{"compound": "Au4In3Sn2Sb", "space_group": "P3m1, trigonal", "method": "DFT-r2SCAN", "ΔHf [eV atom⁻¹]": -0.2}
{"compound": "AcCH", "space_group": "C2/m", "method": "DFT-r2SCAN", "ΔHf [eV atom⁻¹]": -0.5}
{"compound": "Sr3Ag2Al4", "space_group": "C2/m, monoclinic", "method": "DFT-r2SCAN", "ΔHf [eV atom⁻¹]": -0.2}
{"compound": "V13Mn2", "space_group": "P-1", "method": "DFT-r2SCAN", "ΔHf [eV atom⁻¹]": 0.0}
{"compound": "Ti2MnFeIr2Al2", "space_group": "P-4m2", "method": "DFT-r2SCAN", "ΔHf [eV atom⁻¹]": -0.7}
{"compound": "Na2C2", "space_group": "I4_1/acd, tetragonal", "method": "DFT-r2SCAN", "ΔHf [eV atom⁻¹]": 0.1, "measured": "formation enthalpy 4.1 kcal/mol"}
{"compound": "CuMg5Cl12", "space_group": "C2/m, monoclinic", "method": "r2SCAN+U+rVV10", "ΔHf [eV atom⁻¹]": -1.9}
{"compound": "Na3CoSn3S8", "space_group": "R-3m, rhombohedral", "method": "DFT-r2SCAN", "ΔHf [eV atom⁻¹]": -0.8}
{"compound": "Cs3NdSb2O6", "space_group": "P-3m1, trigonal", "method": "DFT-r2SCAN", "ΔHf [eV atom⁻¹]": -2.1}
{"compound": "HfMnGa2", "space_group": "P4/mmm, tetragonal", "method": "DFT-r2SCAN", "ΔHf [eV atom⁻¹]": -0.4}
{"compound": "Mg4NiRh3", "space_group": "R-3m, rhombohedral", "method": "DFT-r2SCAN", "ΔHf [eV atom⁻¹]": -0.4}
{"compound": "Y2ScAlC", "space_group": "P4/mmm, tetragonal", "method": "DFT-r2SCAN", "ΔHf [eV atom⁻¹]": -0.6}